DFT results

1. W2Sn2Te5S3 (P1): DFT-HSE06 (remark: doubtful: it includes the strain energy of another functional's geometry) heat of formation -0.03 eV/atom
2. CaMnRuSi2 (I-4m2): DFT-HSE06 (remark: doubtful: it includes the strain energy of another functional's geometry) heat of formation -0.55 eV/atom
3. Hf3ScZn2Al6 (R3m): PET-OMAD-S (machine-learned potential) heat of formation -0.44 eV/atom
4. Li2MgIn (Fm-3m): DFT-r2SCAN heat of formation -0.27 eV/atom
5. Sr5Ca3Ni4 (P1): DFT-HSE06 (remark: doubtful: it includes the strain energy of another functional's geometry) heat of formation -0.02 eV/atom
6. VMo2C2 (R-3m): mBEEF (remark: doubtful: it includes the strain energy of another functional's geometry) heat of formation -0.21 eV/atom
7. SbAsSSe2 (Cm): r2SCAN+D3(BJ) heat of formation -0.21 eV/atom
8. HfNiGa (P-62m): DFT-r2SCAN heat of formation -0.68 eV/atom
9. Sr5CaSn10 (Amm2): DFT-PBEsol heat of formation -0.63 eV/atom
10. NbNiAl2 (I-4m2): DFT (LDA) (remark: doubtful: it includes the strain energy of another functional's geometry) heat of formation -0.26 eV/atom
11. InGa5Se2S4 (Cm): r2SCAN+D3(BJ) heat of formation -0.76 eV/atom
12. Cs2NaFeH6 (P-3m1): DFT-r2SCAN (remark: doubtful: it includes the strain energy of another functional's geometry) heat of formation -0.17 eV/atom
13. YBiO2I2 (P4mm): MACE-MPA-0+D3(BJ) (machine-learned potential) heat of formation -2.16 eV/atom
14. AgSn (I4/m): r2SCAN+D3(BJ)-ATM heat of formation 0.10 eV/atom
15. MgZrNi2Bi2 (I-42d): DFT-PBEsol heat of formation -0.40 eV/atom
16. Rb4AlIn2GaAs4O2 (P1): DFT-PBEsol heat of formation -0.87 eV/atom
17. Ge2SeTe (P21/m): DFT-HSE06 (remark: doubtful: it includes the strain energy of another functional's geometry) heat of formation -0.08 eV/atom
18. Mg2Au3Bi (P4/mmm): MS1 (remark: doubtful: it includes the strain energy of another functional's geometry) heat of formation -0.43 eV/atom
19. Y4Ag4Se3STe4 (Cm): DFT (LDA) (remark: doubtful: it includes the strain energy of another functional's geometry) heat of formation -1.09 eV/atom
20. SnSi3Ge4C8 (Fmm2): DFT-HSE06 heat of formation 0.20 eV/atom
21. SrCo2Sb2 (I4/mmm): BEEF-vdW (remark: doubtful: it includes the strain energy of another functional's geometry) heat of formation -0.33 eV/atom
22. BaSr2Sc2O6 (I4/mmm): DFT-PBEsol heat of formation -3.15 eV/atom
23. Mg2Cd4S4TeSe (Cm): DFT-PBEsol heat of formation -0.78 eV/atom
24. Cs2CuMnI2Cl4 (Fmmm): DFT-r2SCAN heat of formation -1.48 eV/atom
25. BiSbSSeTe (Pm): r2SCAN-L (remark: doubtful: it includes the strain energy of another functional's geometry) heat of formation -0.28 eV/atom
26. VPd11 (Cmmm): DFT-HSE06 (remark: doubtful: it includes the strain energy of another functional's geometry) heat of formation -0.18 eV/atom
27. Ga2V2O7 (C2/m): SCAN+rVV10 (remark: doubtful: it includes the strain energy of another functional's geometry) heat of formation -2.39 eV/atom
28. PdPt3Te3Se5 (R3): MACE-MPA-0 (machine-learned potential) heat of formation -0.27 eV/atom
29. Pt5PdTe4S8 (P1): BEEF-vdW (remark: doubtful: it includes the strain energy of another functional's geometry) heat of formation -0.28 eV/atom
30. Cs3AgF4 (Immm): SevenNet-0 (machine-learned potential) heat of formation -2.21 eV/atom
31. Hf2PtNiSi2 (R3m): r2SCAN+rVV10 heat of formation -0.95 eV/atom
32. Hf2Pt2AlSb (I-42d): MACE-MPA-0+D3(BJ) (machine-learned potential) heat of formation -0.94 eV/atom